Si₃As₂S₃ (Imm2), temperature: 300, carriers: holes, doping: 19 | r2SCAN | ratio of the best axis's peak power factor with holes at 300 K by AMSET to the worst axis's at that doping: 10.3 | peak figure of merit with holes at 300 K for an assumed lattice: 0.29 | holes' deformation potential: 3.3 eV | electronic permittivity, as AMSET was given it: 7.4
Ti₂O₃F₂ (C2/c), temperature: 300, carriers: holes, doping: 19 | r2SCAN | ratio of the best axis's peak power factor with holes at 300 K by AMSET to the worst axis's at that doping: 9.9 | peak figure of merit with holes at 300 K for an assumed lattice: 0.27 | holes' deformation potential: 1.0 eV | electronic permittivity, as AMSET was given it: 4.9 | static permittivity, as AMSET was given it: 36.3 | polar phonon's effective energy: 82 meV